Formula  Case  Theory  Remark  Result
Mo_W–V_S complex in free-standing monolayer 2H-WS$_2$  -  HSE  such sites, shapes and spins missed their lab check  μ$_{spin}$, net, at charge 0 0.0 Bohr magnetons; shortest Mo–S interatomic distance at charge 0 2.38 angstrom; Bader charge of the Mo atom in charge state 0 1.12 e; μ$_{spin}$, net, at charge -1 1 Bohr magnetons; shortest Mo–S interatomic distance at charge -1 2.38 angstrom; Bader charge of the Mo atom in charge state -1 1.12 e
Ti substituting for Zr in free-standing monolayer 1T-ZrSe$_2$  -  HSE  such sites, shapes and spins missed their lab check  μ$_{spin}$, net, at charge -1 1 Bohr magnetons; shortest Ti–Se interatomic distance at charge -1 2.61 angstrom; Bader charge of the Ti atom in charge state -1 1.65 e
substrate-free 1L 1T-SnS$_2$ containing an intralayer Co interstitial  -  HSE  the same atoms are lower as another defect; such sites, shapes and spins missed their lab check  μ$_{spin}$, net, at charge +2 3 Bohr magnetons; shortest Co–S interatomic distance at charge +2 2.25 angstrom; Bader charge of the Co atom in charge state +2 0.97 e; μ$_{spin}$, net, at charge 0 1 Bohr magnetons; shortest Co–S interatomic distance at charge 0 2.23 angstrom; Bader charge of the Co atom in charge state 0 0.47 e
near-interface H_i at the GaN(0001)/pseudomorphic Al$_{0.5}$Ga$_{0.5}$N interface  2.4 Å into the Al0.5Ga0.5N from interface 1, the Ga face, (0001), of GaN against Al0.5Ga0.5N, bonded to 1 N at charge +1, bonded to 2 Al + 1 Ga at charge -1  HSE  one site in one model  net magnetic moment (spin only) in charge state -1 0.00 Bohr magnetons; nearest-neighbor distance of the H atom, to Al, charge state -1 1.764 angstrom; IAO charge on the hydrogen atom (q = -1) -0.29 e